First-principles data

PBE0-D3(BJ)/SMD//B3LYP-D4 predicts that Si(OH)F-Si bond hydrolysis on model Si(100) (edge of a Si10 cage, H caps, water as reactant and solvent) (3 additional explicit water molecules, pure water, direct pathway without an adduct) (remark: this method missed its lab check; the change with temperature is unreliable) has a log10 of the Eyring rate per bond in s⁻¹ (80 °C, in pure water) of 0.7 and a log10 of the Eyring rate per bond in s⁻¹ (160 °C, in pure water) of 1.3.